Calculated properties

crystal & symmetry & case & method & remark & result & measured \\
\hline
Si$_{4}$C$_{3}$Ge & P$\bar{4}$3m & - & GGA-PBEsol & - & average volume per atom 13 Å^3/atom & - \\
CdZnCuMgSe$_{4}$ & I$\bar{4}$ & under 6 GPa pressure & PET-OMAD-S (machine-learned potential) & - & lowest zone-centre optic mode frequency (negative when imaginary) 47.11 cm⁻¹ & - \\
Al$_{3}$NiRh$_{2}$ & P4/mmm & - & r2SCAN+rVV10 & - & E$_{form}$ -1.0 eV atom⁻¹ & - \\
Cu$_{3}$InO$_{2}$ & R$\bar{3}$m & under 15 GPa pressure & r²SCAN & - & average volume per atom 13 Å^3/atom & - \\
AlZrB$_{4}$ & Pmmm & superlattice with 1/1 periodicity & HSE & - & E$_{form}$ -0.5 eV atom⁻¹ & - \\
GaNa$_{2}$LuS$_{4}$ & I$\bar{4}$ & - & r²SCAN & - & lowest zone-centre optic mode frequency (negative when imaginary) 87.26 cm⁻¹; average high-frequency dielectric constant 3.868; n$_{avg}$ (long-wavelength limit, mean over directions) 1.967; birefringence (n$_{e}$ − n$_{o}$) 0.010 & - \\
Mo$_{3}$WNb & Cmcm & - & r2SCAN+SOC & doubtful: it includes the strain energy of another functional's geometry & E$_{form}$ -0.1 eV atom⁻¹ & - \\
ZrCaB$_{4}$ & P6/mmm & - & r²SCAN & - & bulk resistivity at room temperature 17 uOhm cm & - \\
MgBaPH & P6$_{3}$mc & - & EV93 & - & average high-frequency dielectric constant 6.079; n$_{avg}$ (long-wavelength limit, mean over directions) 2.466 & - \\
Ni$_{2}$HfSi$_{2}$ & I4/mmm & +2% [001] uniaxial strain & r²SCAN & - & avg. transverse strain ε$_{T}$ -0.759 % & - \\
Ag$_{3}$PSe$_{4}$ & P$\bar{4}$3m & - & PET-OMAD-S (machine-learned potential) & without LO-TO splitting & maximum zone-center phonon frequency (no LO-TO splitting) 365 cm⁻¹ & - \\
In$_{3}$Ni$_{2}$RuMg$_{3}$ & P$\bar{6}$2m & - & GGA-PBEsol & - & N(E) within ~0.2 eV of E$_{F}$ 0.699 states/eV per atom; shear modulus (VRH average) 30.85 GPa; Young's modulus (Voigt–Reuss–Hill average) 82.86 GPa; c$_{11}$ 152.8 GPa; c$_{12}$ 66.84 GPa; c$_{13}$ 74.32 GPa & - \\
SnInCu$_{2}$Ba & I$\bar{4}$m2 & - & HSE & - & E$_{form}$ -0.3 eV atom⁻¹ & - \\
niobium monocarbide & P$\bar{6}$m2 & - & GGA-PBEsol & - & E$_{form}$ -0.2 eV atom⁻¹ & NbC (cubic, Fm-3m): formation enthalpy = -141.4 kJ/mol (298 K) \\
SnZnCuBa & R3m & with the lattice vectors of BaCuZnAl & GGA-PBEsol & - & lowest zone-centre optic mode frequency (negative when imaginary) 59.92 cm⁻¹ & - \\
CdZn$_{2}$BeS$_{4}$ & P$\bar{4}$2m & with the lattice vectors of BeZn$_{2}$CdSe$_{4}$ & r²SCAN & without LO-TO splitting & maximum zone-center phonon frequency (no LO-TO splitting) 362 cm⁻¹ & - \\
CaSr$_{2}$Se$_{3}$ & P$\bar{3}$m1 & - & GGA-PBEsol & - & electron effective mass 0.37 m0 & - \\
CdB$_{2}$PbO$_{6}$ & R$\bar{3}$ & -1.2% (10$\bar{1}$0) biaxial strain & GGA-PBEsol & without LO-TO splitting & maximum zone-center phonon frequency (no LO-TO splitting) 1221 cm⁻¹ & - \\
TaCrF$_{6}$ & Fm$\bar{3}$m & - & r²SCAN & - & average volume per atom 18 Å^3/atom & - \\
AgScSi & P$\bar{6}$m2 & - & GGA-PBEsol & - & elastic-constant Debye temperature T$_{D}$ 418.7 K & - \\
Rh3Pd2PtO6 & C2/m & - & mBEEF & doubtful: it includes the strain energy of another functional's geometry & excess enthalpy over a mechanical mixture of R$\bar{3}$m RhPdO$_{2}$ and R$\bar{3}$m RhPtO$_{2}$ 2.450 meV/atom & - \\
SnSi5C6 & P3m1 & -2.4% biaxial strain in the (0001) plane & HSE & - & calculated minimum direct band gap 3.145 eV & - \\
CuCs$_{5}$Sb$_{2}$ & R$\bar{3}$m & - & r2SCAN+D3(BJ) & - & harmonic mean of the directional hole effective masses 0.905 m0 & - \\
YLaO$_{4}$ & P1 & +3% (010) biaxial strain & r2SCAN+rVV10 & - & average volume per atom 15 Å^3/atom & - \\
PbCaSr$_{2}$S$_{4}$ & P2/m & - & LDA & - & harmonic mean of the directional hole effective masses 0.526 m0 & - \\
IrBa & R$\bar{3}$m & - & GGA-PBEsol & doubtful & lowest zone-centre optic mode frequency (negative when imaginary) 59.66 cm⁻¹ & - \\
Ga$_{2}$Mg$_{6}$Ca$_{3}$Sr & R3m & - & r²SCAN & - & E$_{form}$ -0.2 eV atom⁻¹ & - \\
AlInEuGe$_{2}$ & P3m1 & - & PET-OMat-S (machine-learned potential) & - & c$_{44}$ 23.06 GPa; Voigt-Reuss-Hill Poisson ratio ν$_{VRH}$ 0.289; speed of sound (longitudinal, polycrystalline) 3.764 km/s; aggregate shear-wave velocity V$_{S}$ 2.052 km/s; elastic-constant Debye temperature T$_{D}$ 235.1 K & - \\
AlBAs$_{2}$ & P$\bar{4}$m2 & +1.5% (001) biaxial strain & r2SCAN+D3(BJ) & - & ΔE vs. the undeformed cell 4.460 meV/atom; average in-plane stress (tensile positive) 2.643 GPa & - \\
Al$_{2}$S$_{2}$Te & I4$_{1}$md & - & PET-OMAD-S (machine-learned potential) & - & average volume per atom 25 Å^3/atom & - \\
calcium orthogermanate & Ama2 & - & GGA-PBEsol & - & lowest zone-centre optic mode frequency (negative when imaginary) 58.82 cm⁻¹; average high-frequency dielectric constant 3.576; n$_{avg}$ (long-wavelength limit, mean over directions) 1.891 & - \\
Ti3NbAl4 & Pm & - & HSE & - & N(E) within ~0.2 eV of E$_{F}$ 0.371 states/eV per atom & - \\